DFT results

BiZnInF$_6$ in P312, no. 149 was studied in r2SCAN meta-GGA, where its elastic shear modulus equals 3.6 GPa, its tensile modulus equals 10.5 GPa, its lateral contraction ratio ν equals 0.44, its crystallographic density D$_x$ equals 5.03 g/cm³, its bulk modulus equals 21.8 GPa and its elastic anisotropy index Aᵁ equals 17.
Within r2SCAN+rVV10, C$_8$H$_{12}$O$_8$Si in P-42$_1$c, no. 114 is found to have an elastic shear modulus of 5.8 GPa, a tensile modulus of 15.1 GPa, a lateral contraction ratio ν of 0.30, a crystallographic density D$_x$ of 1.60 g/cm³, a bulk modulus of 12.3 GPa and an elastic anisotropy index Aᵁ of 2.9.
Within r2SCAN+rVV10, ordered Sr$_{0.8}$Ca$_{0.2}$Te in I4/mmm, no. 139 is found to have an elastic shear modulus of 23.9 GPa, a tensile modulus of 59.0 GPa, a lateral contraction ratio ν of 0.24, a crystallographic density D$_x$ of 4.73 g/cm³, a bulk modulus of 37.4 GPa and an elastic anisotropy index Aᵁ of 0.92.
V$_5$Zn in Cmmm, no. 65 was studied in r2SCAN meta-GGA, where its elastic shear modulus equals 59.5 GPa, its tensile modulus equals 155 GPa, its lateral contraction ratio ν equals 0.30, its crystallographic density D$_x$ equals 6.46 g/cm³, its bulk modulus equals 130 GPa and its elastic anisotropy index Aᵁ equals 0.64.
Within r2SCAN meta-GGA, Ca$_2$InSn$_3$ in Cmmm, no. 65 is found to have an elastic shear modulus of 22.8 GPa, a tensile modulus of 58.3 GPa, a lateral contraction ratio ν of 0.28, a crystallographic density D$_x$ of 5.66 g/cm³, a bulk modulus of 43.8 GPa and an elastic anisotropy index Aᵁ of 0.17.
Within r2SCAN meta-GGA, TiBaN2 in P4/nmm is found to have an elastic shear modulus of 49.3 GPa, a tensile modulus of 129 GPa, a lateral contraction ratio ν of 0.31, a crystallographic density D$_x$ of 5.55 g/cm³, a bulk modulus of 105 GPa and an elastic anisotropy index Aᵁ of 2.0.
Sr$_2$CoUO$_6$ in P2$_1$/c, no. 14 was studied in r2SCAN+U, where its elastic shear modulus equals 49.8 GPa, its tensile modulus equals 132 GPa, its lateral contraction ratio ν equals 0.33, its crystallographic density D$_x$ equals 6.82 g/cm³, its bulk modulus equals 126 GPa and its elastic anisotropy index Aᵁ equals 0.10.
Ba$_2$SbTe$_5$ in I4mm, no. 107 was studied in r2SCAN+rVV10, where its elastic shear modulus equals 16.7 GPa, its tensile modulus equals 43.7 GPa, its lateral contraction ratio ν equals 0.31, its crystallographic density D$_x$ equals 5.71 g/cm³, its bulk modulus equals 35.9 GPa and its elastic anisotropy index Aᵁ equals 0.84.
Within r2SCAN meta-GGA, La$_3$In$_2$Al$_4$ in C2/m, no. 12 is found to have an elastic shear modulus of 45.9 GPa, a tensile modulus of 110 GPa, a lateral contraction ratio ν of 0.20, a crystallographic density D$_x$ of 5.16 g/cm³, a bulk modulus of 58.6 GPa and an elastic anisotropy index Aᵁ of 0.34.
Within r2SCAN meta-GGA, Pd20Ag3P6 in Fm-3m is found to have an elastic shear modulus of 40.1 GPa, a tensile modulus of 111 GPa, a lateral contraction ratio ν of 0.39, a crystallographic density D$_x$ of 10.1 g/cm³, a bulk modulus of 168 GPa and an elastic anisotropy index Aᵁ of 0.04.
Within r2SCAN meta-GGA, LaPtSbO$_6$ in P312, no. 149 is found to have an elastic shear modulus of 54.0 GPa, a tensile modulus of 145 GPa, a lateral contraction ratio ν of 0.34, a crystallographic density D$_x$ of 7.30 g/cm³, a bulk modulus of 145 GPa and an elastic anisotropy index Aᵁ of 0.58.
Within r2SCAN meta-GGA, Tb$_3$Rh$_3$Ga$_8$ in Immm, no. 71 is found to have an elastic shear modulus of 55.9 GPa, a tensile modulus of 142 GPa, a lateral contraction ratio ν of 0.27, a crystallographic density D$_x$ of 8.93 g/cm³, a bulk modulus of 105 GPa and an elastic anisotropy index Aᵁ of 0.21.
Within r2SCAN meta-GGA, sodalite-type ZnO is found to have an elastic shear modulus of 27.0 GPa, a tensile modulus of 75.4 GPa, a lateral contraction ratio ν of 0.40, a crystallographic density D$_x$ of 4.67 g/cm³, a bulk modulus of 120 GPa and an elastic anisotropy index Aᵁ of 1.5. As measured, ZnO (P63mc) has a shear modulus of 46 GPa (polycrystal, 298 K), a Young's modulus of 119 GPa (ceramic, 298 K, 0.5% porosity), a Poisson's ratio of 0.351 (ceramic, 298 K, 0.5% porosity) and a density of 5.67 g/cm³ (298 K). As measured, ZnO (wurtzite, P63mc) has a bulk modulus of 143.58 GPa (single crystal, 293 K, adiabatic, Hill average, ultrasonic pulse).
ScAlV$_2$O$_6$ in P1, no. 1 was studied in r2SCAN+U, where its elastic shear modulus equals 96.2 GPa, its tensile modulus equals 252 GPa, its lateral contraction ratio ν equals 0.31, its crystallographic density D$_x$ equals 4.42 g/cm³, its bulk modulus equals 218 GPa and its elastic anisotropy index Aᵁ equals 0.13.
ThFe2Si2 in I4/mmm was studied in r2SCAN meta-GGA, where its elastic shear modulus equals 77.2 GPa, its tensile modulus equals 192 GPa, its lateral contraction ratio ν equals 0.25, its crystallographic density D$_x$ equals 8.08 g/cm³, its bulk modulus equals 125 GPa and its elastic anisotropy index Aᵁ equals 0.36.
Within r2SCAN+rVV10, LaSb$_3$Te$_6$ in P2$_1$/m, no. 11 is found to have an elastic shear modulus of 13.2 GPa, a tensile modulus of 34.3 GPa, a lateral contraction ratio ν of 0.30, a crystallographic density D$_x$ of 6.13 g/cm³, a bulk modulus of 28.1 GPa and an elastic anisotropy index Aᵁ of 1.6.
Within r2SCAN meta-GGA, CuCrO$_4$ in C2/c, no. 15 is found to have an elastic shear modulus of 14.3 GPa, a tensile modulus of 33.4 GPa, a lateral contraction ratio ν of 0.16, a crystallographic density D$_x$ of 3.43 g/cm³, a bulk modulus of 11.5 GPa and an elastic anisotropy index Aᵁ of 15.
EuBi$_2$ in Cmcm, no. 63 was studied in r2SCAN+rVV10, where its elastic shear modulus equals 24.3 GPa, its tensile modulus equals 61.6 GPa, its lateral contraction ratio ν equals 0.27, its crystallographic density D$_x$ equals 10.1 g/cm³, its bulk modulus equals 43.0 GPa and its elastic anisotropy index Aᵁ equals 0.46.
Within r2SCAN meta-GGA, YRh$_2$Zn$_3$ in P6/mmm, no. 191 is found to have an elastic shear modulus of 48.2 GPa, a tensile modulus of 129 GPa, a lateral contraction ratio ν of 0.34, a crystallographic density D$_x$ of 8.23 g/cm³, a bulk modulus of 130 GPa and an elastic anisotropy index Aᵁ of 0.32.
Within r2SCAN meta-GGA, FeCo$_4$Ni$_8$ in C2/m, no. 12 is found to have an elastic shear modulus of 91.7 GPa, a tensile modulus of 241 GPa, a lateral contraction ratio ν of 0.31, a crystallographic density D$_x$ of 9.11 g/cm³, a bulk modulus of 215 GPa and an elastic anisotropy index Aᵁ of 2.6.
Within r2SCAN meta-GGA, SrCa$_2$RhO$_6$ in P2$_1$/c, no. 14 is found to have an elastic shear modulus of 51.8 GPa, a tensile modulus of 134 GPa, a lateral contraction ratio ν of 0.29, a crystallographic density D$_x$ of 4.50 g/cm³, a bulk modulus of 105 GPa and an elastic anisotropy index Aᵁ of 0.27.
Ti$_6$NbMo$_2$ in P-3m1, no. 164 was studied in r2SCAN meta-GGA, where its elastic shear modulus equals 37.1 GPa, its tensile modulus equals 102 GPa, its lateral contraction ratio ν equals 0.38, its crystallographic density D$_x$ equals 6.31 g/cm³, its bulk modulus equals 139 GPa and its elastic anisotropy index Aᵁ equals 0.78.
Within r2SCAN meta-GGA, Ba$_3$P$_4$O$_{13}$ in P1, no. 1 is found to have an elastic shear modulus of 25.0 GPa, a tensile modulus of 65.0 GPa, a lateral contraction ratio ν of 0.30, a crystallographic density D$_x$ of 4.05 g/cm³, a bulk modulus of 51.4 GPa and an elastic anisotropy index Aᵁ of 1.5. As measured, Ba3P4O13 (phase not stated) has a density of 4.1 g/cm³ (Eu-doped).
Within r2SCAN meta-GGA, Nb5Mo4Al in P4/mmm is found to have an elastic shear modulus of 76.1 GPa, a tensile modulus of 203 GPa, a lateral contraction ratio ν of 0.33, a crystallographic density D$_x$ of 8.68 g/cm³, a bulk modulus of 204 GPa and an elastic anisotropy index Aᵁ of 0.32.